trigonal CaTiRuO$_6$ (P-3, No. 147) was studied in HSE, where its calculated E$_{gap}$ equals 0.91 eV. Within HSE, orthorhombic Sr$_4$Ca$_3$Sn$_3$N$_2$ (Cmmm, No. 65) is found to have a calculated E$_{gap}$ of 0.00 eV. Within HSE, rhombohedral Na$_3$In$_3$TeS$_8$ (R-3m, No. 166) is found to have a calculated E$_{gap}$ of 1.87 eV. La2YRhPd2Sn3 (Amm2) was studied in HSE, where its calculated E$_{gap}$ equals 0.00 eV. Within r2SCAN+rVV10, orthorhombic Tl$_2$CuSnBr$_5$ (Cmc2$_1$, No. 36) is found to have a calculated E$_{gap}$ of 1.47 eV. NH4Be(NH3)F3·NH3 (P212121) was studied in HSE, where its calculated E$_{gap}$ equals 6.96 eV. ThH2Se (Pmmn) was studied in r²SCAN, where its calculated E$_{gap}$ equals 1.78 eV. triclinic ZrSe$_2$Br$_2$ (P-1, No. 2) was studied in HSE, where its calculated E$_{gap}$ equals 2.03 eV.